DFT results

(010) β-Ga₂O₃ hydroxylated to 5.8 bridging and 5.8 terminal OH/nm², surface O atom (bonded to 2 H and Ga; donating an H bond to O; 0.2 Å below the adsorbate-free surface's top heavy atom) beside reacted HCOOH (split into CHO2 (on Ga) and H (on O)), coverage = 0.73/nm2 / r²SCAN+rVV10 (remark: other products may be lower) / shortest O–H bond length 0.97 angstrom / longest O–H bond length 1.06 angstrom / O-Ga bond distance 1.97 angstrom / donated H-bond length (H···O) 1.45 angstrom